Computed values

Crystal	Space group	Case	Theory	Remark	Conduction band minimum below the vacuum level [eV]	expt.
CdCl2	R-3m	sheet, 3 layers	HSE06@PBE	-	3.95	-
zinc-blende InSb	F-43m, #216	(110) slab, t_film = 13.8 Å	rSCAN	-	4.03	electron affinity 4.59 eV (single crystal, (110) face, photoelectric threshold minus gap)
HfSSe	P3m1	sheet, 4 layers	LDA	doubtful	5.20	-
α-Ga2O3	R-3c	(0001) surface, 4.5 Å film	SCAN	-	3.57	Ga2O3 (C2/m): electron affinity 4 eV
tetragonal Bi2O2Se	I4/mmm, #139	(101) slab, t_film = 3.7 Å	GGA-PBEsol	-	3.39	-
monoclinic ZrSnS4	P2/m, #10	sheet, number of layers: 2	PBE+D3(BJ)	-	6.33	-
tetragonal InGa2As3	I-4m2, #119	(100) slab, t_film = 10.4 Å	RPBE	-	3.77	-
rutile TiO2	P42/mnm	(110) surface, 13.0 Å film	GGA-PBEsol	-	5.37	TiO2 (rutile, P42/mnm): electron affinity 4 eV
rhombohedral SrLi4CTe	R3m, #160	(11-20) slab, t_film = 4.3 Å	GGA-PBEsol	doubtful: the cells may differ in a second way, such as a distortion that only some of them made, so their differences needn't come from the stated change	2.60	-
monoclinic Hf2ZrS6	C2/m, #12	sheet, number of layers: 2	HSE06@PBE	-	4.87	-
Mg4H2O5	P-3m1	sheet, 1 layer	HSE06@PBE	-	0.83	-
monoclinic LiBiCl4	C2/m, #12	sheet, 1L nanosheet	PBEsol+D3(BJ)	-	4.65	-